Q: What does r2SCAN + Landauer transport give for Si at the Σ3 (111)[1-10] STGB in bcc Mo (occupying Mo lattice sites, 2.91 solutes per nm²) (remark: this method missed its lab check on pure metals' clean boundaries)?
A: The specific resistance added to the clean boundary's is 0.198 fΩ m², the specific resistance is 0.983 fΩ m², the mean electron reflection probability is 54.3 % and the Landauer conductance per area is 0.5527 ×10¹⁵ S/m².

Q: What does PBEsol + Landauer transport give for hcp Ru asymmetric 86° GB (8 -9 1 5)/(4 -3 -1 -15) with interstitial O (site no. 58 of 143 in order of increasing energy from a machine-learning potential, 0.97 solutes per nm²) (remark: the same calculation in r2SCAN missed its lab check on pure metals' clean boundaries)?
A: The specific resistance added to the clean boundary's is 0.056 fΩ m², the specific resistance is 0.872 fΩ m², the mean electron reflection probability (incident from the (8 -9 1 5) grain) is 55.9 %, the mean electron reflection probability (incident from the (4 -3 -1 -15) grain) is 61.6 % and the Landauer conductance per area is 0.6736 ×10¹⁵ S/m².